Calculated properties

Within VASP (rev-vdW-DF2), TON-SiO₂ (313 K, 8 bar) (single-gas CF₄ adsorption) is found to have a Q_ads of 32.5 kJ/mol.
SiGeO₄ with the STF topology at 320 K and 2 bar (single-gas Cl₂ adsorption) was studied in VASP (rev-vdW-DF2), where its Q_ads equals 32.6 kJ/mol and its intracrystalline transport barrier equals 1.96 RT.
Within VASP (PBE-D3), the AlPO₄ cancrinite framework at a temperature of 365 K and a pressure of 8 bar (single-gas Cl₂ adsorption) is found to have a Q_ads of 40.1 kJ/mol, an intracrystalline transport barrier of 0.361 RT and a log10(KH [mmol g⁻¹ bar⁻¹]) of 1.88.